| Crystal | Method | Remark | Result |
|---|---|---|---|
| free-standing hexagonal BN monolayer with one B atom replaced by Ge | rev-vdW-DF2 | - | stable defect charge q (EF = midgap) 0.00 e |
| complex of F_S and an adjacent in-plane V_S in a free-standing 2H-phase MoS2 monolayer | hybrid DFT (HSE06) | - | stable defect charge q (EF = midgap) 0.00 e; highest thermodynamically stable charge state 1 e; lowest thermodynamically stable charge state -1 e |
| O on Se's site in free-standing monolayer 2H-WSe2 | hybrid DFT (HSE06) | - | stable defect charge q (EF = midgap) 0.00 e; only stable charge state 0.00 e |
| an adatom of Y on free-standing monolayer 2H-MoSe2 | r2SCAN+rVV10 | a further charge may be stable | stable defect charge q (EF = midgap) 1 e |
| Au adatom on free-standing monolayer 2H-WS2 | rev-vdW-DF2 | - | stable defect charge q (EF = midgap) 0.00 e |
| substitutional O2 on the Te site in a freestanding 2H-MoTe2 monolayer | r2SCAN+rVV10 | - | stable defect charge q (EF = midgap) 0.00 e |
| adatom of H on free-standing pentagonal monolayer PdSe2 | r2SCAN+rVV10 | - | stable defect charge q (EF = midgap) 0.00 e |
| H-for-P substitution in suspended monolayer black phosphorus | dielectric-dependent range-separated hybrid r2SCAN | - | stable defect charge q (EF = midgap) 0.00 e; highest thermodynamically stable charge state 0.00 e; lowest thermodynamically stable charge state -1 e |
| Ge-for-S substitution in a freestanding 1T-phase SnS2 monolayer | dielectric-dependent range-separated hybrid r2SCAN | a further charge may be stable | stable defect charge q (EF = midgap) 0.00 e; highest thermodynamically stable charge state 2 e; lowest thermodynamically stable charge state -2 e |